When a substitutional Pt impurity at the Co site (Pt_{Co}) (site 6 of 7) in Ir5Rh2Co7 (space group P3m1) (dopant: Pt, 14.3%) is calculated with r2SCAN meta-GGA, the electronic DOS in a window of about ±0.4 eV centered on the Fermi energy is 0.978 states/eV per atom, the electron spin polarization in an energy window around EF is -26.03 % and the maximum spin magnetic moment on a single atom is 2.166 Bohr magnetons. When the (110) surface of Fe5Pt2PdNi2 (space group Pmmm) (8.5 Å thick film) is calculated with r2SCAN meta-GGA (remark: doubtful: it includes the strain energy of another functional's geometry), the E_surf is 1.93 J m-2. When a free-standing 2D crystal of Hf2TiS5Se (space group Cm) (1L) is calculated with SCAN+rVV10, the ΔHf is -1.62 eV atom⁻¹. We ran r2SCAN meta-GGA on Ti4Rh2Pt2Cu3AgAl4 (space group I-42m) and found that its mean atomic volume is 14.4 Å3/atom. When the (110) surface of ordered Sr0.75Ca0.25S (space group P4/mmm) (14.7 Å thick film) is calculated with DFT (PBEsol), the IP is 4.61 eV. When a neutral Ga vacancy in Pd4GaAl3 (space group R3) (32-atom cell) is calculated with r2SCAN meta-GGA, the electronic DOS in a window of about ±0.4 eV centered on the Fermi energy is 0.340 states/eV per atom. When a free-standing 2D crystal of arsenic (space group P-3m1) (4L) is calculated with rVV10, the electron work function is 4.51 eV. Experiment gives As (R-3m) a work function of 4.72 eV (photoelectric). We ran r2SCAN meta-GGA on the (001) surface of Ti4SnTe8 (space group F-43m) (16.9 Å thick film) and found that its computed band gap Eg is 0.00 eV.